Calculated properties

With SevenNet-0 (machine-learned potential), we obtain for tetragonal SnHgCuNaSe4 (I-4, No. 82) (-2.4% biaxial strain in the (110) plane) a lowest zone-center optical phonon frequency (negative if imaginary) of 27.98 cm^-1.